Calculated properties

Q: What does r2SCAN+SOC give for intermetallic Hf<sub>2</sub>CoAl<sub>8</sub> in P4/mmm, no. 123?
A: The density of states within about 0.4 eV of the Fermi level is 0.342 states/eV per atom.

Task: estimate the DFT (LDA) result for an ordered In<sub>1.5</sub>Al<sub>0.5</sub>O<sub>3</sub>(11-20) slab in P-6m2, no. 187 (film 3.4 angstroms in thickness).
Answer: ionization potential 6.8 eV